Computed values

ordered In0.5Ga0.5P in P-4m2, tellurium at the phosphorus position (Te_P) (next to 4 In), 1 out of 12; r2SCAN+D3(BJ) (remark: doubtful: it includes the strain energy of another functional's geometry); substitutional energy: 1.38 eV
Ni3Bi2Se2 in I213, tellurium at the selenium position (Te_Se), 1 out of 8; OFR2 (remark: doubtful: it includes the strain energy of another functional's geometry); substitutional energy: 0.60 eV